At the PBEsol level, LiInZrSe3 [P21/m, No. 11] (remark: doubtful: the gap is so narrow that the bands may be crossed or inverted) shows a calculated smallest direct gap of 0.165 eV.

According to SG4, Ca2Zn2SiAl [P-6m2, No. 187] has a near-Fermi-level density of states (DOS, window half-width ≈ 0.2 eV) of 0.470 states/eV per atom.

At the r2SCAN level, BaReN3 [Cmcm] (on the lattice of BaMnN3) shows a near-Fermi-level density of states (DOS, window half-width ≈ 0.2 eV) of 0.277 states/eV per atom.

At the PBEsol level, LiTiRhPb [F-43m, No. 216] (at 5 GPa) shows a cell volume per atom of 15.2 A^3/atom.

At the r2SCAN level, Mg2La2Pd [I4/mmm, No. 139] (-1.5% biaxial strain in the (001) plane) shows a cell volume per atom of 27.0 A^3/atom.

According to HSE06, MoTi3N4 [Pmmm, No. 47] (remark: doubtful: it includes the strain energy of another functional's geometry) has a formation enthalpy of -1.39 eV/atom.

According to LDA, CoNi3 [R-3m, No. 166] has a near-Fermi-level density of states (DOS, window half-width ≈ 0.2 eV) of 1.307 states/eV per atom, a mean Fermi speed of 2.766 10⁵ m/s, a degree of spin polarisation around E_F of -72.98 % and a largest single-site spin moment (m_max) of 1.599 μB. In the lab, CoNi3 (Fm-3m) shows an ordered moment of 1.9 μB (for Co, neutron diffraction).

At the HSE06 level, Sn6PbSi3 [R3m, No. 160] (on the lattice of Sn6GeSi3) shows a calculated band-gap energy of 0.00 eV.